Computed values

When hydroxylated m-HfO2(-111) (2.3 nm⁻² terminal OH, 2.3 nm⁻² bridging OH) with 1.5 nm⁻² adsorbed HF (cell area 1.31 nm²) is calculated with r2SCAN+rVV10, the avg. Bader partial charge, added H on 1 O is 0.63 e and the ⟨d(H–O)⟩ for added H bonded to 1 O is 0.999 Å.